DFT results

HSE06 on r2SCAN geometries predicts that an In atom (neighbours O at 2.06, 2.07, 2.17, 2.27, 2.36 and 2.46 Å; nearest metal Zn at 3.17 Å; 3.31 Å from the defect) at interstitial H (charge 0; as H on metal; nearest metals Zn at 1.7 Å, Zn at 2.1 Å, Zn at 2.8 Å, Zn at 3.0 Å and Zn at 3.1 Å) in amorphous indium-zinc oxide (1:3 In:Zn) (remark: a learned potential made the glass; the structure isn't a minimum in HSE06; this form is never the stable one in HSE06) has an integrated s spin density within the atom's PAW sphere of -0.001 electrons, a p-projected spin density integrated over the atomic PAW sphere of -0.001 electrons and an atomic d spin population ρ_d within the PAW radius of 0.000 electrons. HSE06 on r2SCAN geometries predicts that an O atom (neighbours Zn at 2.00 Å (which has 4 O), Zn at 2.06 Å (5 O), Zn at 2.12 Å (4 O), In at 2.17 Å (6 O); 3.56 Å from the defect) at an O vacancy holding one H (charge 0; as H on metal; the missing O was bonded to 1 In, 1 Ga and 2 Zn; nearest metals Ga at 1.9 Å, Zn at 2.0 Å, In at 2.2 Å, Zn at 2.7 Å and Ga at 3.5 Å) in InGaZnO4 in a low-density amorphous state at 5.53 g/cm³ (remark: a learned potential made the glass; it may ionize in a larger cell; this form is never the stable one in HSE06) has an integrated s spin density within the atom's PAW sphere of 0.011 electrons and a p-projected spin density integrated over the atomic PAW sphere of 0.046 electrons. r2SCAN predicts that an In atom (neighbours O at 2.08, 2.09, 2.14, 2.19 and 2.43 Å; nearest metal Ga at 3.33 Å; 3.09 Å from the defect) at interstitial H (charge 0; as H on metal; nearest metals Ga at 2.1 Å, Ga at 2.2 Å, Ga at 2.9 Å, Ga at 2.9 Å and In at 3.1 Å) in amorphous indium-gallium oxide (1:5 In:Ga) (remark: a learned potential made the glass; the structure isn't a minimum in HSE06; this form is never the stable one in HSE06) has an integrated s spin density within the atom's PAW sphere of -0.002 electrons, a p-projected spin density integrated over the atomic PAW sphere of -0.002 electrons and an atomic d spin population ρ_d within the PAW radius of 0.000 electrons. LAK on r2SCAN geometries gives an O atom (neighbours Ga at 1.96 Å (which has 4 O), Ga at 2.00 Å (3 O), Ga at 2.11 Å (4 O), Ga at 2.14 Å (5 O); 3.16 Å from the defect) at an O vacancy holding one H (charge 0; as H on metal; the missing O was bonded to 2 Ga and 2 Zn; nearest metals Zn at 1.7 Å, Ga at 2.1 Å, Zn at 2.4 Å, Ga at 2.5 Å and Ga at 3.5 Å) in amorphous Ga-Zn oxide (Ga:Zn = 2:1) (remark: a learned potential made the glass; this form is never the stable one in HSE06) an integrated s spin density within the atom's PAW sphere of 0.016 electrons and a p-projected spin density integrated over the atomic PAW sphere of 0.084 electrons. HSE06 on r2SCAN geometries predicts that a Ga atom (neighbours O at 1.82, 1.84 and 1.88 Å; nearest metal Ga at 2.85 Å; 1.9 Å from the defect) with the most spin in its sphere at an O vacancy (charge +1; the missing O was bonded to 3 Ga; nearest metals Ga at 1.7 Å, Ga at 1.9 Å, Ga at 2.2 Å, Ga at 3.4 Å and Ga at 3.5 Å) in a-In–Ga–Zn–O with cation ratio In:Ga:Zn = 1:3:2 (remark: a learned potential made the glass; this form is never the stable one in HSE06) has an integrated s spin density within the atom's PAW sphere of 0.078 electrons, a p-projected spin density integrated over the atomic PAW sphere of 0.102 electrons and an atomic d spin population ρ_d within the PAW radius of 0.010 electrons. LAK on r2SCAN geometries gives an O atom (neighbours Ga at 1.87 Å (which has 4 O), Ga at 1.88 Å (3 O), Ga at 2.05 Å (5 O); 3.03 Å from the defect) at an O vacancy (charge +1; the missing O was bonded to 2 Ga; nearest metals Ga at 1.7 Å, Ga at 1.9 Å, Ga at 2.6 Å, In at 3.3 Å and In at 3.6 Å) in amorphous indium-gallium oxide (1:2 In:Ga) (remark: a learned potential made the glass; this form is never the stable one in HSE06) an integrated s spin density within the atom's PAW sphere of 0.004 electrons and a p-projected spin density integrated over the atomic PAW sphere of 0.078 electrons. LAK on r2SCAN geometries gives a Zn atom (neighbours O at 1.96, 1.97, 1.98 and 2.01 Å; nearest metal Zn at 2.75 Å; 4.77 Å from the defect) at an O vacancy (charge +1; the missing O was bonded to 2 Ga and 2 Zn; nearest metals Ga at 1.8 Å, Ga at 1.8 Å, Zn at 2.3 Å, Zn at 2.4 Å and Zn at 3.5 Å) in amorphous Ga-Zn oxide (Ga:Zn = 1:1) (remark: a learned potential made the glass; this form is never the stable one in HSE06) an integrated s spin density within the atom's PAW sphere of 0.003 electrons, a p-projected spin density integrated over the atomic PAW sphere of 0.002 electrons and an atomic d spin population ρ_d within the PAW radius of 0.001 electrons. r2SCAN gives an O atom (neighbours Ga at 1.79 Å (which has 3 O), Ga at 1.84 Å (4 O), Ga at 2.01 Å (5 O); 2.57 Å from the defect) at an O vacancy (charge +1; the missing O was bonded to 2 Ga and 1 Zn; nearest metals Ga at 1.9 Å, Zn at 1.9 Å, Ga at 1.9 Å, Ga at 3.1 Å and Ga at 3.3 Å) in a-In–Ga–Zn–O with cation ratio In:Ga:Zn = 1:2:1 (remark: a learned potential made the glass; the structure isn't a minimum in HSE06; this form is never the stable one in HSE06) an integrated s spin density within the atom's PAW sphere of 0.004 electrons and a p-projected spin density integrated over the atomic PAW sphere of 0.063 electrons. r2SCAN gives a Zn atom (neighbours O at 1.94, 1.98 and 2.05 Å; nearest metal Ga at 2.55 Å; 1.72 Å from the defect) at an O vacancy (charge +1; the missing O was bonded to 1 Ga and 2 Zn; nearest metals Ga at 1.6 Å, Zn at 1.7 Å, Zn at 2.6 Å, Ga at 3.0 Å and Zn at 3.7 Å) in a-In–Ga–Zn–O with cation ratio In:Ga:Zn = 1:3:6 (remark: a learned potential made the glass; this form is never the stable one in HSE06) an integrated s spin density within the atom's PAW sphere of 0.068 electrons, a p-projected spin density integrated over the atomic PAW sphere of 0.070 electrons and an atomic d spin population ρ_d within the PAW radius of 0.010 electrons. LAK on r2SCAN geometries predicts that a Ga atom (neighbours O at 1.80, 1.84, 1.87 and 1.90 Å; nearest metal Zn at 2.69 Å; 2.67 Å from the defect) at an O vacancy holding two H (charge +1; as two H on metals; the missing O was bonded to 2 Ga and 1 Zn; nearest metals Ga at 1.7 Å, Zn at 1.8 Å, Ga at 2.9 Å, Zn at 3.5 Å and Zn at 3.5 Å) in amorphous gallium-zinc oxide (1:5 Ga:Zn) (remark: a learned potential made the glass; this form is never the stable one in HSE06) has an integrated s spin density within the atom's PAW sphere of -0.002 electrons, a p-projected spin density integrated over the atomic PAW sphere of -0.003 electrons and an atomic d spin population ρ_d within the PAW radius of 0.001 electrons. r2SCAN gives an In atom (neighbours O at 2.06, 2.09, 2.11 and 2.32 Å; nearest metal Ga at 3.13 Å; 1.92 Å from the defect) with the most spin in its sphere at an O vacancy (charge +1; the missing O was bonded to 4 In; nearest metals In at 1.9 Å, In at 2.3 Å, In at 2.5 Å, In at 2.7 Å and In at 3.6 Å) in a-In–Ga–Zn–O with cation ratio In:Ga:Zn = 2:1:1 (remark: a learned potential made the glass; this form is never the stable one in HSE06) an integrated s spin density within the atom's PAW sphere of 0.077 electrons, a p-projected spin density integrated over the atomic PAW sphere of 0.074 electrons and an atomic d spin population ρ_d within the PAW radius of 0.006 electrons. LAK on r2SCAN geometries gives an H atom (neighbours Ga at 1.59 Å (which has 4 O), Ga at 2.12 Å (4 O), Ga at 2.14 Å (5 O); nearest O at 2.49 and 2.56 Å) at an O vacancy holding one H (charge 0; as H on metal; the missing O was bonded to 3 Ga; nearest metals Ga at 1.7 Å, Ga at 1.9 Å, Ga at 2.1 Å, Ga at 2.8 Å and Ga at 3.1 Å) in am-Ga2O3 (remark: a learned potential made the glass; this form is never the stable one in HSE06) an integrated s spin density within the atom's PAW sphere of 0.012 electrons. LAK on r2SCAN geometries gives a Zn atom (neighbours O at 1.92, 1.92, 2.02 and 2.32 Å; nearest metal Ga at 2.87 Å; 2.09 Å from the defect) at an O vacancy (charge +1; the missing O was bonded to 4 Zn; nearest metals Zn at 1.7 Å, Zn at 2.1 Å, Zn at 2.1 Å, Zn at 2.6 Å and Zn at 3.2 Å) in amorphous Ga-Zn oxide (Ga:Zn = 1:2) (remark: a learned potential made the glass; this form is never the stable one in HSE06) an integrated s spin density within the atom's PAW sphere of 0.001 electrons, a p-projected spin density integrated over the atomic PAW sphere of 0.008 electrons and an atomic d spin population ρ_d within the PAW radius of 0.018 electrons. LAK on r2SCAN geometries predicts that a Ga atom (neighbours O at 1.82, 1.85, 1.87 and 1.87 Å; nearest metal Ga at 2.79 Å; 4.12 Å from the defect) at an O vacancy (charge +1; the missing O was bonded to 3 Ga; nearest metals Ga at 1.6 Å, Ga at 2.3 Å, Ga at 2.5 Å, Ga at 2.9 Å and Ga at 3.3 Å) in amorphous gallium-zinc oxide (5:1 Ga:Zn) (remark: a learned potential made the glass; it may ionize in a larger cell; this form is never the stable one in HSE06) has an integrated s spin density within the atom's PAW sphere of 0.007 electrons, a p-projected spin density integrated over the atomic PAW sphere of 0.005 electrons and an atomic d spin population ρ_d within the PAW radius of 0.001 electrons. LAK on r2SCAN geometries predicts that an O atom (neighbours In at 2.09 Å (which has 3 O), In at 2.20 Å (5 O), In at 2.27 Å (6 O), In at 2.31 Å (6 O); 3.32 Å from the defect) at an O vacancy (charge +1; the missing O was bonded to 3 In; nearest metals In at 1.7 Å, In at 2.1 Å, In at 2.7 Å, In at 3.0 Å and In at 3.5 Å) in a-In–Ga–Zn–O with cation ratio In:Ga:Zn = 10:1:1 (remark: a learned potential made the glass; the structure isn't a minimum in HSE06; this form is never the stable one in HSE06) has an integrated s spin density within the atom's PAW sphere of 0.004 electrons and a p-projected spin density integrated over the atomic PAW sphere of 0.061 electrons. HSE06 on r2SCAN geometries predicts that an In atom (neighbours O at 2.02, 2.03, 2.11, 2.36 and 2.51 Å; nearest metal Ga at 3.18 Å; 2.6 Å from the defect) at an O vacancy (charge +1; the missing O was bonded to 1 In and 2 Ga; nearest metals Ga at 2.1 Å, Ga at 2.5 Å, In at 2.6 Å, In at 3.3 Å and Ga at 3.3 Å) in amorphous indium-gallium oxide (2:1 In:Ga) (remark: a learned potential made the glass; it may ionize in a larger cell; this form is never the stable one in HSE06) has an integrated s spin density within the atom's PAW sphere of 0.007 electrons, a p-projected spin density integrated over the atomic PAW sphere of 0.002 electrons and an atomic d spin population ρ_d within the PAW radius of 0.001 electrons. LAK on r2SCAN geometries predicts that an In atom (neighbours O at 2.13, 2.17, 2.18, 2.20, 2.21 and 2.58 Å; nearest metal Zn at 2.97 Å; 4.7 Å from the defect) at an O vacancy (charge +1; the missing O was bonded to 1 In and 2 Zn; nearest metals Zn at 1.7 Å, Zn at 1.9 Å, In at 2.1 Å, Zn at 3.4 Å and Zn at 3.5 Å) in amorphous indium-zinc oxide (1:1 In:Zn) (remark: a learned potential made the glass; this form is never the stable one in HSE06) has an integrated s spin density within the atom's PAW sphere of 0.001 electrons, a p-projected spin density integrated over the atomic PAW sphere of 0.000 electrons and an atomic d spin population ρ_d within the PAW radius of 0.000 electrons.